DFT results

At the r²SCAN+rVV10 level, the reaction TaCl5 → TaCl4* + Cl* at a full inhibitor layer of aniline (bound by aniline → C6H6N* + ½ H2; 1.9 per nm²) on bare Ru(0001) (1.57 nm² cell) (remark: the inhibitors move aside, over an unknown barrier) shows a Bader net atomic charge of the reacting Ru at the saddle point of 0.02 e, a Bader net atomic charge of the reacting Ta at the saddle point of 1.89 e and a Bader net atomic charge of the reacting Cl at the saddle point of -0.57 e.